Within r²SCAN+rVV10//rev-vdW-DF2, Ti(NH₃)Br/TiN(100) with mixed N/Ti termination (remark: the same calculation in rev-vdW-DF2 missed its lab check) is found to have a formation energy (against Ti(s), HBr(g), NH3(g) and H2(g)) of -2.19 eV.
N on O's site in amorphous In-Ga-Zn oxide (In:Ga:Zn = 2:3:1) (at an O site originally bonded to Ga at 1.84 Å, Ga at 1.87 Å, In at 2.07 Å, Fermi level at the conduction band minimum, against ½N2 and ½O2) was studied in HSE06 (remark: a learned potential made the glass; not checked against measurements, and a related check on crystals missed; one site in one model), where its formation energy (charge +1) equals 6.26 eV and its formation energy (charge -1) equals 3.54 eV.
the Cl_O defect in a-In-Ga-Zn-O with a cation ratio of In:Ga:Zn = 5:1:6 (on a threefold O site with Zn (1.90, 1.93 Å) and In (2.09 Å) neighbors in the defect-free host, Fermi energy at the conduction band edge, with respect to ½Cl₂ and ½O₂) was studied in HISS (remark: a learned potential made the glass; not checked against measurements; one site in one model; the ion has left its site, so it's more like an interstitial near a neutral vacancy; includes a lasting rearrangement of the glass), where its formation energy (charge -1) equals 3.21 eV.
Within HSE06, one extra H2O molecule (intact or dissociated into two OH groups) in amorphous In-Ga-Zn-O (In:Ga:Zn = 10:1:1) (at a site beside a void where it rests at charge 0 as two hydroxyls, with O bonded to In at 2.24 Å, In at 2.24 Å, In at 2.25 Å, and O bonded to Zn at 1.95 Å, In at 2.15 Å, Fermi level at the conduction band minimum, against water vapour) (remark: a learned potential made the glass; not checked against measurements, and a related check on crystals missed; without dispersion; one site in one model) is found to have a formation energy (charge 0) of -1.44 eV.